| formula | space group | theory | mean Al–neighbor distance (8 nearest neighbors) [Å] | mean Sn–neighbor distance (8 nearest neighbors) [Å] |
|---|---|---|---|---|
| Fe₁₂Ir₂AlSn | P2/m | DFT-r2SCAN | 2.549 | 2.617 |